Calculated properties

Q: What does RPBE give for Mo self-diffusion along the Σ13 (431)[-111] symmetric tilt grain boundary in bcc Mo (remark: the same calculation in r2SCAN missed its lab check)?
A: The Mo vacancy migration energy along [-111] is 0.82 eV, the Mo vacancy migration energy along [2-57] is 0.82 eV, the molybdenum self-interstitial migration barrier, [-111] direction is 0.46 eV and the molybdenum self-interstitial migration barrier, [2-57] direction is 0.46 eV.